Computed values

1. Zn3Au2 (P-3m1): r2SCAN meta-GGA density of states within about 0.2 eV of the Fermi level 0.295 states/eV per atom
2. Cu2ScSi(001) surface (Cmcm), slab thickness = 9.5 Å: r2SCAN meta-GGA density of states within about 0.2 eV of the Fermi level 0.250 states/eV per atom
3. Cu7Au6(10-11) surface (R-3m), slab thickness = 12.6 Å: r2SCAN+SOC (remark: doubtful) density of states within about 0.2 eV of the Fermi level 0.327 states/eV per atom
4. Cd4O2TeSe (I-4): MACE-MPA-0 (machine-learned potential) bulk modulus 57 GPa
5. Pd2LaMg10 (Fmmm), Ba-for-La substitution, on 1 of 4 sublattice sites: r2SCAN meta-GGA density of states within about 0.4 eV of the Fermi level 0.484 states/eV per atom
6. CuFe2Hf3(110) surface (P4/mmm), slab thickness = 10.9 Å: HSE06 hybrid DFT calculated band gap 0.00 eV
7. GaRh2Mn (P4/mmm), Li-for-Ga substitution, on 1 of 8 sublattice sites: DFT (PBEsol) substitution energy 1.14 eV
8. cesium strontium bromide (R-3), neutral Xe interstitial defect, 30-atom cell, μ_i = μ_i(pure element): r2SCAN+D3(BJ) (remark: doubtful: it includes the strain energy of another functional's geometry) defect formation energy 0.31 eV
9. SnCdNaKS4 (I-4): DFT (PBEsol) hole mass (harmonic mean over directions) 0.836 m_e, shear modulus (Hill average) 9.94 GPa, Young's modulus (Hill average) 26.49 GPa, elastic constant C11 64.53 GPa, elastic constant C12 27.04 GPa
10. Pb4SnS4Se (Cm), (010) surface, 6.3 Å film: HSE06 hybrid DFT calculated smallest direct gap 1.016 eV
11. ordered Sr0.8Ca0.2O(001) surface (I4/m), slab thickness = 5.1 Å: DFT (PBEsol) ionization energy 3.51 eV
12. Ga3PdCa3Ge2(10-10) surface (P-62m), slab thickness = 6.0 Å: WC work function 3.34 eV